First-principles data

Q: What does TASK on r2SCAN geometries give for Zn-doped BAs (F-43m, 5.7×10²⁰ cm⁻³, 1.56% of B sites substituted) (neutral dopants in a periodic supercell, undoped r2SCAN lattice parameters, without SOC) (remark: not checked against measurements)?
A: The calculated band gap E$_g$ of the undoped host is 1.579 eV.